Within HSE06 with spin-orbit coupling, kesterite-type Cu2ZnSiSe4 is found to have an excess of the least direct gap over the band gap by HSE06 with spin-orbit coupling of 0.00 eV and a narrowing of HSE06's band gap by spin-orbit coupling of 0.07 eV.
GaAlSb2 [I-42d] was studied in HSE06 with spin-orbit coupling, where its excess of the least direct gap over the band gap by HSE06 with spin-orbit coupling equals 0.16 eV and its narrowing of HSE06's band gap by spin-orbit coupling equals 0.23 eV.
wurtzite BP [P63mc] was studied in HSE06 with spin-orbit coupling, where its excess of the least direct gap over the band gap by HSE06 with spin-orbit coupling equals 1.90 eV and its narrowing of HSE06's band gap by spin-orbit coupling equals 0.02 eV.
Within HSE06 with spin-orbit coupling, Pb3Se2S [Cmcm, No. 63] is found to have an excess of the least direct gap over the band gap by HSE06 with spin-orbit coupling of 0.00 eV and a narrowing of HSE06's band gap by spin-orbit coupling of 0.40 eV.
Within HSE06 with spin-orbit coupling, Na5In4I9 [I4/mmm, No. 139] is found to have an excess of the least direct gap over the band gap by HSE06 with spin-orbit coupling of 0.05 eV and a narrowing of HSE06's band gap by spin-orbit coupling of 0.07 eV.
RbBiTe2 [R-3m, No. 166] was studied in HSE06 with spin-orbit coupling, where its excess of the least direct gap over the band gap by HSE06 with spin-orbit coupling equals 0.11 eV and its narrowing of HSE06's band gap by spin-orbit coupling equals 0.77 eV.
Ba5BeB2N6 [P4/mmm] was studied in HSE06 with spin-orbit coupling, where its excess of the least direct gap over the band gap by HSE06 with spin-orbit coupling equals 0.00 eV and its narrowing of HSE06's band gap by spin-orbit coupling equals 0.01 eV.
Within HSE06 with spin-orbit coupling, NiHf2S4 [C2/m, No. 12] is found to have an excess of the least direct gap over the band gap by HSE06 with spin-orbit coupling of 0.00 eV and a narrowing of HSE06's band gap by spin-orbit coupling of 0.01 eV.
Within HSE06 with spin-orbit coupling, Ba5Ge2N6 [C2/c, No. 15] is found to have an excess of the least direct gap over the band gap by HSE06 with spin-orbit coupling of 0.01 eV and a narrowing of HSE06's band gap by spin-orbit coupling of 0.01 eV.
SrPdTe [P2_13, No. 198] was studied in HSE06 with spin-orbit coupling, where its excess of the least direct gap over the band gap by HSE06 with spin-orbit coupling equals 0.00 eV and its narrowing of HSE06's band gap by spin-orbit coupling equals 0.14 eV.
Within HSE06 with spin-orbit coupling, Ge5Si3 [P-43m, No. 215] is found to have an excess of the least direct gap over the band gap by HSE06 with spin-orbit coupling of 0.05 eV and a narrowing of HSE06's band gap by spin-orbit coupling of 0.07 eV.
AgHg2AlTe4 [I-42m, No. 121] was studied in HSE06 with spin-orbit coupling, where its excess of the least direct gap over the band gap by HSE06 with spin-orbit coupling equals 0.00 eV and its narrowing of HSE06's band gap by spin-orbit coupling equals 0.27 eV.